Task: estimate the DD-PBE0 on HSE06 geometries result for the H-Ge pair (H(i)–Ge(Y)) in cubic yttrium oxide in Ia-3 (charge +1, spin 1/2, on the Y site with 6 O at a mean 2.28 Å, about C1 symmetry, nucleus: Ge with 3 O at 1.81 to 1.85 Å, part of the defect and with the most spin) (remark: this charge is never the stable one; the isotropic part lacks core polarization).
Answer: isotropic hyperfine coupling A_iso of the ⁷³Ge nucleus -611 MHz and anisotropic ⁷³Ge hyperfine coupling constant b (A∥ = a + 2b) -18.4 MHz

Task: estimate the HSE06 result for substitutional Y (Y(Ge)) in germanium (at the measured lattice, charge 0, spin 1/2, about C3v symmetry, nucleus: Ge with 3 Ge at 2.41 to 2.61 Å and 1 Y at 2.69 Å, 3.51 Å from the atom with the most spin, mean of 3 alike) (remark: this charge is never the stable one; probably depends on the cell's size; sensitive to the k-mesh; the isotropic part lacks core polarization).
Answer: isotropic hyperfine coupling A_iso of the ⁷³Ge nucleus -21.9 MHz and anisotropic ⁷³Ge hyperfine coupling constant b (A∥ = a + 2b) -3.03 MHz